DFT results

AgAu3Sb in C2/c by r2SCAN-L -> density of states within about 0.4 eV of the Fermi energy 0.329 states/eV per atom
BaSc2As2 in I4/mmm, (100) surface, 4.4 Å film by GGA-PBEsol -> mean nearest-neighbour (NN) spacing 2.778 Å, vertical distance between the film's topmost and bottommost nuclei 2.993 Å, separation of the closest pair of atoms 2.621 Å
Sc2Au4ZnGa in R-3m by r²SCAN -> heat of formation -0.65 eV atom⁻¹
ScCuSSe in C2/m, (001) surface, 11.7 Å film by GGA-PBEsol -> E_surf 0.30 J/m²
Mg6RhAg2 in P-3m1, (0001) surface, 8.7 Å film by GGA-PBEsol (remark: doubtful) -> density of states within about 0.2 eV of the Fermi energy 0.504 states/eV per atom
YPd2Si2, slab cut parallel to the (100) plane, about 8 Å thick, with Au for the outermost Pd by optB86b-vdW -> work function φ 4.58 eV
ordered Mg0.5Cd0.25Zn0.25Se in P3m1, neutral interstitial oxygen atom (O_{i}), 32-atom cell by RS-DDH -> computed largest gap near EF 2.676 eV, computed HOMO-LUMO energy gap ΔEHL 2.676 eV
Cu2CdSnS2Se2 in Fmm2, Pb substituting for Sn, 1 in 4 by r²SCAN -> lattice parameter a 8.102 Å, lattice parameter b 8.095 Å, cell length c 11.24 Å, mean dopant–neighbour distance over the 4 closest atoms 2.640 Å, volume change per atom 0.985 %
BaAl2O4 in P21/m by r²SCAN -> median optical transition energy 12.00 eV
KNbO3 in P4mm, Ge substituting for Nb, 1 in 8 by TASK -> net spin magnetic moment per cell 0.999 μ_B, maximum site-projected spin moment 0.177 μ_B
Ta4VMn5 in P4/mmm, (101) surface, 11.7 Å film by r²SCAN -> mean nearest-neighbour (NN) spacing 2.494 Å, vertical distance between the film's topmost and bottommost nuclei 11.08 Å, separation of the closest pair of atoms 2.257 Å
UPtAl in P-62m, neutral platinum vacancy (V_{Pt}) (next to 6 Al and 3 U), 27-atom cell by LDA -> density of states within about 0.4 eV of the Fermi energy 2.049 states/eV per atom, spin polarization ratio near the Fermi energy 52.32 %, net spin magnetic moment per cell 16.59 μ_B, maximum site-projected spin moment 1.869 μ_B